Computed values

| crystal | space group | method | remark | formation energy [eV per atom] |
|---|---|---|---|---|
| CaCd5 | P6/mmm | r2SCAN+SOC | doubtful: it includes the strain energy of another functional's geometry | -0.20 |
| La4As | Pm-3m | HSE | - | -0.49 |